Simulation summary

DFT-r2SCAN run on monoclinic B2 Cd1 O6 Pb2 (C2/m, monoclinic) finished: hole mass (along b) = 0.70 m_e, hole mass (at 12° from a) = 1.1 m_e, hole mass (at 12° from the normal to the ab plane) = 3.9 m_e
DFT-r2SCAN run on monoclinic Nb1 O8 P2 Tl1 (P2₁/c, monoclinic) finished: hole mass (at 2° from a) = 2.3 m_e, hole mass (at 2° from the normal to the ab plane) = 18 m_e, hole mass (along b) = 40 m_e
DFT-r2SCAN run on MgZr(PO4)2·4H2O (P-1) finished: hole mass (normal to the bc plane) = 3.3 m_e, hole mass (at 11° from c) = 46 m_e
r2SCAN+U run on Sr2FeWO6 (P-1) finished: hole mass (at 3° from [1−1−1]) = 15 m_e, hole mass (at 2° from a) = 25 m_e
DFT-r2SCAN run on monoclinic C1 Cl2 Eu1 N2 Sr1 (Cm, monoclinic) finished: hole mass (along a) = 37 m_e
DFT-r2SCAN run on rhombohedral As2 Np1 O8 Rb1 (R3̄, rhombohedral) finished: hole mass (in the ab plane) = 13 m_e
r2SCAN+U run on Fe10OF19 (Amm2) finished: hole mass (along b) = 31 m_e
DFT-r2SCAN run on La2MoO6 (I41/acd) finished: hole mass (in the ab plane) = 1.9 m_e
r2SCAN+rVV10 run on Cs4H2ClF (Imma) finished: hole mass (along b) = 6.2 m_e, hole mass (along c) = 29 m_e, hole mass (along a) = 33 m_e
DFT-r2SCAN run on tetragonal O4 Sn1 Zr1 (I4₁/a, tetragonal) finished: hole mass (in the ab plane) = 5.4 m_e, hole mass (along c) = 1.7 m_e
DFT-r2SCAN run on orthorhombic lanthanum dicyanamide (Cmcm, orthorhombic) finished: hole mass (along c) = 7.0 m_e, hole mass (along a) = 10 m_e, hole mass (along b) = 49 m_e
r2SCAN+U+rVV10 run on trigonal Cl6 Nb1 V1 (P3̄1m, trigonal) finished: hole mass (in the ab plane) = 16 m_e, hole mass (along c) = 0.54 m_e
DFT-r2SCAN run on YCuSnSe3 (P21/m) finished: hole mass (at 7° from c) = 0.86 m_e, hole mass (at 7° from the normal to the bc plane) = 1.2 m_e, hole mass (along b) = 3.0 m_e
DFT-r2SCAN run on Y3CuGeSe7 (P63) finished: hole mass (in the ab plane) = 0.72 m_e, hole mass (along c) = 3.3 m_e
r2SCAN+rVV10 run on monoclinic Cs3 Dy1 La2 Se6 (C2/m, monoclinic) finished: hole mass (along a) = 0.75 m_e, hole mass (along b) = 0.76 m_e, hole mass (normal to the ab plane) = 3.8 m_e
DFT-r2SCAN run on tetragonal La1 Mo2 O8 Rb1 (P4/nnc, tetragonal) finished: hole mass (in the ab plane) = 2.9 m_e, hole mass (along c) = 2.5 m_e
DFT-r2SCAN run on monoclinic As1 Ge2 Na1 O6 (C2/c, monoclinic) finished: hole mass (at 28° from the normal to the ab plane) = 2.0 m_e, hole mass (along b) = 5.4 m_e, hole mass (at 4° from [10−1]) = 14 m_e
r2SCAN+rVV10 run on (H3O)Al(H5O2)F5·2H2O (Pc) finished: hole mass (along c) = 3.0 m_e, hole mass (normal to the bc plane) = 17 m_e, hole mass (along b) = 32 m_e
DFT-r2SCAN run on monoclinic F5 Na2 Pd1 (C2/m, monoclinic) finished: hole mass (along b) = 0.20 m_e, hole mass (along c) = 26 m_e
DFT-r2SCAN run on AgPaV2O8 (P-3m1) finished: hole mass (in the ab plane) = 11 m_e, hole mass (along c) = 7.8 m_e
r2SCAN+rVV10 run on trigonal Cl6 Mg1 Rb1 Tl1 (P312, trigonal) finished: hole mass (in the ab plane) = 4.3 m_e
r2SCAN+U run on triclinic Cr2 Nb1 O24 P6 V3 (P1, triclinic) finished: hole mass (at 7° from [101]) = 10 m_e
r2SCAN+rVV10 run on orthorhombic Sb2Se3 (Pnma) finished: hole mass (along b) = 0.93 m_e, hole mass (along a) = 1.3 m_e, hole mass (along c) = 1.7 m_e
r2SCAN+rVV10 run on C6H9BrN2O6P2 (P-1) finished: hole mass (at 15° from [011]) = 3.1 m_e, hole mass (at 19° from the normal to the bc plane) = 16 m_e, hole mass (at 9° from [11−1]) = 35 m_e